crystal, system, functional, remark, binding energy to the surface (negative if bound) [eV]
"SiH4 adsorbed on AlN(0001), with NH2 on three in four of the top Al atoms and NH3 on the rest", "coverage 1.00 per nm², intact", RPBE-D3//r2SCAN+rVV10, not checked against measurements; the slab has an unscreened polarization field, -0.23